Computed values

According to LAK ΔSCF on r²SCAN geometries, a Zn atom (with a share of the trapped electrons; neighbours O at 2.02, 2.06 and 2.10 Å; nearest metal Ga at 2.44 Å; 3.83 Å from the defect) at interstitial H (charge -1; as a hydroxyl; nearest metals Ga at 2.3 Å, Ga at 2.5 Å, Ga at 2.5 Å, Zn at 3.0 Å and Zn at 3.5 Å) in gallium zinc oxide (amorphous, 1 Ga per 2 Zn) (remark: not checked against measurements; a learned potential made the glass; metals trap two of the electrons, and in HSE06 such forms are almost never as stable as charge +1; without the cell's charged background, about 0.2 eV higher per unit of positive charge) has a Zn 2p XPS binding energy shift vs. the mean over Zn atoms in the defect-free film of -0.34 eV.
According to rev-vdW-DF2//r²SCAN+rVV10, the etch step (*O)3Si(CH3) + HCl(g) → (*O)3SiCl + CH4(g) (HCl replacing CH3) on α-cristobalite SiO2(101) with 4.9 single silanols per nm² (1.63 nm² cell) (remark: not checked against measurements) has an initial-state adsorption energy Ead (negative for binding) of -0.44 eV.
At the r²SCAN+rVV10 level, a C atom (bonded to 2 H, N and C; C-N 1.51 Å, C-C 1.52 Å) of intact adsorbed Hf(NEtMe)4 on bare, unpassivated (10-10) AlN (coverage 0.59 per nm²) (remark: partly dissociated, with a bond stretched by over 18%; at best metastable, as a reacted form is lower) shows a smallest bonded C–H distance of 1.09 angstrom, a largest bond length d(C–H) of 1.10 angstrom and a vertical distance above the highest heavy atom of the adsorbate-free surface of 2.8 angstrom.
At the r²SCAN level, the nearest metal to an H on metal at an O vacancy holding one H (charge +1) in indium gallium oxide (amorphous, 1 In per 1 Ga) (remark: such values missed their lab check, which had only other elements; a learned potential made the glass; some sites aren't minima in HSE06; some sites include a lasting rearrangement of the glass) shows a mean abs(C_Q) of ¹¹⁵In over 7 sites where the atom is In of 252 MHz, a minimum magnitude of the ¹¹⁵In quadrupolar coupling constant C_Q over 7 In sites of 205 MHz, an unsigned quadrupolar coupling C_Q of the ¹¹⁵In nucleus, greatest value among 7 sites where the species is In of 383 MHz, a 1σ variation over 7 In sites in the unsigned ¹¹⁵In NMR quadrupolar coupling C_Q of 65 MHz, a size of the quadrupole coupling C_Q of ¹¹⁵In, mean over the 3 sites where it's bonded to 4 O and 1 H of 222 MHz and a size of the quadrupole coupling C_Q of ¹¹⁵In, mean over the 3 sites where it's bonded to 5 O and 1 H of 237 MHz.
According to HSE, the carbon–sulfur complex (C_N–S_N) in c-boron nitride (charge +1, spin 1/2, about Cs symmetry, nucleus: B with 3 N at 1.56 to 1.59 Å and 1 C at 1.57 Å, 1.57 Å from the atom with the most spin, mean of 2 alike) (remark: in a test radical the isotropic part was over 25% off the all-electron value) has a smallest-magnitude principal value of the ¹¹B hyperfine tensor of -9.25 MHz, an intermediate-magnitude principal value of A(¹¹B) of -13.0 MHz, a boron-11 HFC principal value (largest in magnitude) of -13.9 MHz and a core contribution to A_iso(¹¹B) of 1.32 MHz.
At the r²SCAN with HSE06 band edges level, aluminum-site hafnium (Hf_Al) in cubic ordered Ga0.875Al0.125As (F-43m, no. 216) (an ordered alloy, with the pure elements as reservoirs) (remark: not checked against measurements) shows a formation energy for EF in the middle of the band gap of 0.93 eV and a favoured charge state with the Fermi energy at the middle of the band gap of 1 e.
At the PBEsol on rescaled r²SCAN geometries level, a free-standing (111) nanofilm (thickness 0.87 nm) of orthorhombic titanium disilicide (TiSi2) (Fddd, no. 70) (with a the shortest axis and c the longest, 14 atomic layers, both faces Si-terminated and cut 0.28 Å above the next Si layer, with 4.4 O atoms/nm² adsorbed in an ordered layer on the top face) (remark: this method missed its lab check on elements' work functions; partly reconstructed from the ideal cut) shows a mean work function φ (upper and lower surfaces) of 5.05 eV.
According to DD-r²SCAN, the lanthanum–vacancy complex (La_Al–V_O) in alpha-aluminum oxide (net spin 0 μB at charge 0 and 1 μB at charge -1) (remark: such values missed their lab check) has a 0 K emission peak width (FWHM) for capture of a VBM hole by the -1 charge state of 0.65 eV.
At the r²SCAN level, an O atom (bonded to 2 Ga and 2 Zn at 1.91 to 2.25 Å) in amorphous In-Ga-Zn oxide (In:Ga:Zn = 2:1:2) (defect-free, quenched sample 6) (remark: such values missed their lab check; a learned potential made the glass; the sign means little, as η is near 1) shows an electric quadrupole coupling constant C_Q of the O-17 nucleus of 3.15 MHz and an electric-field-gradient (EFG) asymmetry η of 0.92.
According to optB88-vdW//rev-vdW-DF2, CHCN* → CH* + CN* on Al-terminated NiAl(100) (remark: the same calculation in rev-vdW-DF2 missed its lab check) has an energy barrier for the surface reaction from the adsorbed initial state of 1.72 eV.
At the GGA-PBEsol level, wurtzite AlN with Ca on 8.33% of the cation sites and Zr on 8.33% of the cation sites ((0001) film at -2% biaxial strain, one quasi-random Al40Ca4Zr4N48 cell, uniform polarization reversal through the layered hexagonal structure) (remark: not checked against measurements) shows an activation barrier for ferroelectric switching of 465.0 meV per formula unit, an energy of the switched state referenced to the as-built state, dopants staying on the same sites of 16.9 meV per formula unit and a c-axis spontaneous polarization, half the polarization change on switching of 132.2 μC cm⁻².
At the CCSD(T)//ωB97X-D3(BJ) level, the gas-phase dissociative ionization e⁻ + SiCl2(OtBu) → SiCl2 + OtBu⁺ (rearranged) + 2 e⁻ (remark: not checked against measurements) shows a thermochemical threshold Eth(0 K) of 9.09 eV.
At the r²SCAN with a full core hole level, an O atom (neighbours Ga at 1.86 Å (which has 4 O), Ga at 1.90 Å (5 O), In at 2.28 Å (6 O), In at 2.45 Å (6 O)) in indium gallium oxide (amorphous, 2 In per 1 Ga) (defect-free, quenched sample 2, 1 eV broadening, energy scale calibrated to ZnO's measured peak) (remark: not checked against measurements; a learned potential made the glass) shows a σ_peak (O K-edge absorption, 1st of 2 peaks) of 1.23 Mb and an oxygen K-edge photoabsorption cross section at peak 2 of 2 of 0.98 Mb.
At the rev-vdW-DF2 level, Al(CH3CH(CH2)CH3)(MeCp) adsorbed on Al-terminated D023-ZrAl3(110) (remark: this method missed its lab check; some starts fell apart, so it may be short-lived) shows a formation energy w.r.t. Al(s) + CH4(g) + H2(g) of 7.50 eV.
According to transition-state theory on r²SCAN+rVV10, a Zn monomer on Au(100) (remark: this method missed its lab check on barriers; a lower route may have been missed; the prefactor is assumed, and may be tenfold off) has an exchange rate per path with a surface atom at 25 °C of 1.8e+08 s⁻¹, an exchange rate per path with a surface atom at 100 °C of 1.4e+09 s⁻¹, an exchange rate per path with a surface atom at 250 °C of 1.5e+10 s⁻¹ and an exchange rate per path with a surface atom at 400 °C of 5.7e+10 s⁻¹.
According to HISS + transition-state theory with a kT/h prefactor, a Si dangling bond (backed by three Si) near the interface of Al2O3 on Si(001) (0.9 Å into the Si from interface 1, the upper (001) face of Si against Al2O3, total charge 0, reaction: Si-H → bare Si + H on a nearby anion) (remark: one path at one site in one model; the same calculation in HSE06 missed its lab check) has a log10 of the ZPE-corrected forward rate constant in s⁻¹ at 125 °C of 3.2 and a log10 of the ZPE-corrected forward rate constant in s⁻¹ at 400 °C of 7.4.